First-principles data

Compound  Symmetry  System  Theory  Remark  Result
Ti3Co5B2  P4/mbm  Co_B (q = 0) center, 40-atom cell  DFT-r2SCAN  -  mean outward relaxation of the nearest neighbours around the defect 0.195 Å; maximum host-atom displacement 0.221 Å
Mg5Au3  I4/mcm  (100)-oriented surface, 10.6 Å film  DFT-r2SCAN  -  E_surf 1.1 J m⁻²
K2Cu4Nb2TeSe7  P1  middle pair  DFT-HSE06  -  calculated largest eigenvalue gap in the neighborhood of the Fermi level 2.236 eV; calculated gap between the highest occupied and lowest unoccupied levels 2.236 eV; pair interaction energy (negative = attractive) -0.027 eV
Pt2AuZn6  C2/m  -  DFT-PBEsol  -  V/N 14 Å³ per atom
Co5NiGa6  Cmmm  -  PET-OMat-S (machine-learned potential)  without LO-TO splitting  top zone-centre optical mode 255 cm-1
FePt5  P-62m  -  HSE03  -  DOS near EF (about ±0.2 eV) 0.519 states/eV per atom; spin polarization ratio near the Fermi energy -48.73 %; largest on-site spin moment 3.780 μ_B
BaMg2Zn2Ge2  R-3m  Ga_Ge center, 1 in 8  DFT-r2SCAN  -  energy of substitution 0.1 eV
YCu3P2  C2/m  (001)-oriented surface, 6.3 Å film  DFT-PBEsol  -  WF 2.6 eV
In3AlN4  Amm2  -  PBEsol+D3(BJ)  -  calculated gap between the highest occupied and lowest unoccupied levels 0.151 eV
Cr2AlC  R-3m  (11-20) surface, 4.2 Å film  DFT (LDA)  -  net magnetization 1.0 Bohr magnetons per atom
BaSr2Zn4  Immm  (100) surface, 6.6 Å film  DFT-r2SCAN  -  DOS near EF (about ±0.2 eV) 0.774 states/eV per atom
Ca2ScPd3  P4/mmm  (110)-oriented surface, 9.5 Å film  r2SCAN+SOC  -  WF 3.1 eV
1T-SiTe2  P-3m1  Ag_Si center, 1 in 9  r2SCAN+D3(BJ)  -  DOS near EF (about ±0.4 eV) 0.374 states/eV per atom
FeCo6Pd  P3m1  (11-20)-oriented surface, 6.3 Å film  EAM (force field)  -  E_surf 2.0 J m⁻²
Ca2In3  Fdd2  -  DFT-HSE06  doubtful: it includes the strain energy of another functional's geometry  heat of formation -0.5 eV atom⁻¹
L12 AgCu3  Pm-3m  (111) surface, 8.6 Å film  DFT-HSE06  -  WF 4.5 eV